Simulation summary

scalar-relativistic LDA predicts that the isolated neutral Zr–Ru diatomic system (spin treatment: unrestricted, state: lowest found) (remark: unlike r2SCAN's) has a net number of unpaired spins (0.3 Å apart) of 0.00, a net number of unpaired spins (0.5 Å apart) of 0.00 and a net number of unpaired spins (0.7 Å apart) of 0.00.

scalar-relativistic PBE0 gives the isolated neutral Ca–Ti diatomic system (spin treatment: unrestricted, state: lowest found) (remark: unlike r2SCAN's) a net number of unpaired spins (0.9 Å apart) of 2.

scalar-relativistic MP2 gives the isolated neutral B–Al diatomic system (spin treatment: unrestricted, state: lowest found) (remark: unlike r2SCAN's) a net number of unpaired spins (0.7 Å apart) of 0.00, a net number of unpaired spins (0.8 Å apart) of 0.00 and a net number of unpaired spins (0.9 Å apart) of 0.00.

scalar-relativistic MP2 predicts that an isolated pair of neutral C and Al atoms (lowest electronic state found, spin-unrestricted) (remark: unlike r2SCAN's) has a net number of unpaired spins (1.5 Å apart) of 3.

scalar-relativistic r2SCAN predicts that the isolated neutral Ge–Ru diatomic system (spin treatment: unrestricted, state: lowest found) has a net number of unpaired spins (1.4 Å apart) of 0.00, a net number of unpaired spins (1.5 Å apart) of 2, a net number of unpaired spins (1.6 Å apart) of 2, a net number of unpaired spins (1.8 Å apart) of 2 and a net number of unpaired spins (2 Å apart) of 2.

scalar-relativistic CCSD(T) predicts that the isolated neutral B–Rb diatomic system (spin treatment: unrestricted, state: lowest found) (remark: unlike r2SCAN's) has a net number of unpaired spins (0.125 Å apart) of 2, a net number of unpaired spins (0.15 Å apart) of 2, a net number of unpaired spins (0.2 Å apart) of 0.00 and a net number of unpaired spins (0.25 Å apart) of 0.00.

scalar-relativistic PBE0 gives the isolated neutral H–Rh diatomic system (spin treatment: unrestricted, state: lowest found) (remark: unlike r2SCAN's) a net number of unpaired spins (0.3 Å apart) of 0.00.

scalar-relativistic MP2 gives the isolated neutral N–Tc diatomic system (spin treatment: unrestricted, state: lowest found) (remark: unlike r2SCAN's) a net number of unpaired spins (1 Å apart) of 0.00, a net number of unpaired spins (1.1 Å apart) of 0.00, a net number of unpaired spins (1.2 Å apart) of 0.00 and a net number of unpaired spins (1.4 Å apart) of 0.00.

scalar-relativistic r2SCAN gives an isolated pair of neutral C and Cu atoms (lowest electronic state found, spin-unrestricted) a net number of unpaired spins (0.9 Å apart) of 3, a net number of unpaired spins (1 Å apart) of 3, a net number of unpaired spins (1.1 Å apart) of 3, a net number of unpaired spins (1.2 Å apart) of 3, a net number of unpaired spins (1.3 Å apart) of 3 and a net number of unpaired spins (1.4 Å apart) of 3.

scalar-relativistic CCSD(T) predicts that the isolated neutral C–Mg diatomic system (spin treatment: unrestricted, state: lowest found) (remark: unlike r2SCAN's) has a net number of unpaired spins (1.1 Å apart) of 0.00.

scalar-relativistic CCSD(T) gives a pair of neutral Sr atoms in vacuum (spin treatment: unrestricted, state: lowest found) (remark: unlike r2SCAN's) a net number of unpaired spins (0.3 Å apart) of 2, a net number of unpaired spins (0.9 Å apart) of 0.00, a net number of unpaired spins (1.1 Å apart) of 0.00, a net number of unpaired spins (1.2 Å apart) of 2, a net number of unpaired spins (1.3 Å apart) of 2 and a net number of unpaired spins (1.4 Å apart) of 2.

scalar-relativistic Hartree-Fock gives an isolated pair of neutral Co and Ag atoms (lowest electronic state found, spin-unrestricted) (remark: unlike r2SCAN's) a net number of unpaired spins (1.1 Å apart) of 4, a net number of unpaired spins (1.2 Å apart) of 4, a net number of unpaired spins (1.3 Å apart) of 4, a net number of unpaired spins (1.4 Å apart) of 4, a net number of unpaired spins (1.5 Å apart) of 4 and a net number of unpaired spins (1.6 Å apart) of 4.